Rb2GeI2Cl2 (space group I4/mmm)
functional: r²SCAN+rVV10
DOS-weighted average of E − E_VBM over occupied I 5p states: -1.79 eV
chlorine 3p occupation number per atom: 5.5
DOS-weighted average of E − E_VBM over occupied Cl 3p states: -3.60 eV

AgLiO (space group I4/mmm)
functional: r²SCAN
electron effective mass in the ab plane: 0.52 m_0
electron effective mass along the c axis: 2.0 m_0

BiAg2Ca8 (space group C2/m)
functional: r²SCAN
mean Bader charge on calcium atoms: 1.07 e
mean Bader charge on silver atoms: -3.07 e
mean Bader charge on bismuth atoms: -2.43 e

CdV2O9P2 (space group Pnma)
functional: r²SCAN+U shifted to the HSE06 gap
RI (long-wavelength limit): 1.85
clamped-ion dielectric permittivity ε(∞): 3.43
index of refraction n for 589 nm light: 1.92
birefringence in the long-wavelength limit: 0.095
refractive-index anisotropy at 589 nm: 0.132
E_onset (direct absorption, α = 1/μm): 2.74 eV

SrMnF4 (space group I41/a)
functional: r²SCAN+U
avg. Bader vol. (Sr): 15.9 Å^3
avg. Bader vol. (Mn): 11.2 Å^3
avg. Bader vol. (F): 15.2 Å^3

LiNa2OCl (space group P4/mmm)
functional: r²SCAN
NN Li–O separation: 1.84 Å
NN Na–O separation: 2.29 Å
NN Na–Cl separation: 2.94 Å

Tc3Ba6O14 (space group P3)
functional: r²SCAN
calculated band gap: 0.24 eV

IrIn10S10 (space group Pbam)
functional: r²SCAN+rVV10
avg. Bader vol. (In): 20.5 Å^3
avg. Bader vol. (Ir): 26.2 Å^3
avg. Bader vol. (S): 28.2 Å^3